crystal & space group & system & theory & remark & solution enthalpy at the solid solubility limit [eV] & change in volume on solute incorporation [Å³ per solute atom] \\
\hline
ScPdGe & P-62m & dilute Ca solute & r²SCAN & it replaces Sc & 0.45 & 6.3 \\
cubic MnCu7 & No. 225 & dilute limit of S doping & r²SCAN & it replaces Mn & 2.09 & 0.1 \\